{"compound": "amorphous oxide of Ga and Zn in the atomic ratio 5:1", "system": "O atom (bonded to 3 Ga; 2.92 Å from the defect) at an O vacancy (charge 0; the missing O was bonded to 3 Ga; nearest metals Ga at 1.5 Å, Ga at 1.6 Å, Ga at 2.1 Å, Ga at 3.6 Å and Ga at 3.7 Å)", "method": "LAK on r²SCAN geometries", "remark": "such values missed their lab check; a learned potential made the glass", "¹⁷O quadrupolar coupling constant C_Q [MHz]": 3.70}
{"compound": "orthorhombic dinickel silicide", "space_group": "Pnma, #62", "system": "K in solid solution, chemical potentials bounded by the elemental phases or spontaneous vacancy formation, competing compounds not considered", "method": "optB86b-vdW on r²SCAN geometries", "remark": "the same calculation in r2SCAN missed its lab check; this route is in doubt", "equilibrium Ea for Ni-vacancy-assisted diffusion from the ground-state site, Ni-rich [eV]": 4.01, "activation energy for Ni-vacancy-mediated diffusion at equilibrium under Si-rich conditions, referenced to the most stable site [eV]": 1.37}
{"compound": "rhombohedral BTO", "system": "Rh-for-Ti substitution, using elemental reference phases for the atomic chemical potentials", "method": "HSE06", "remark": "a hybrid suits this metal reservoir poorly; not checked against measurements", "defect formation energy at the valence band maximum (q = -2) [eV]": 12.67, "defect formation energy at the valence band maximum (q = -3) [eV]": 16.22}
{"compound": "bare (-111) surface of monoclinic ZrO2", "system": "Cl atom (in Cl3Ge; bonded to Ge) of reacted GeCl4 (split into Cl3Ge (on O and Zr) and Cl (on Zr)), coverage = 0.75/nm2", "method": "r²SCAN ΔSCF on r²SCAN+rVV10 geometries", "remark": "not checked against measurements; other products may be lower", "Cl 2p3/2 binding energy minus that of Cl bonded to Ge in gaseous GeCl4 [eV]": -1.04, "initial-state contribution to the Cl 2p3/2 core-level shift relative to Cl bonded to Ge in gas-phase GeCl4 [eV]": 0.06, "screening contribution to the Cl 2p3/2 binding energy shift with respect to Cl bound to Ge in gaseous GeCl4 [eV]": -1.10}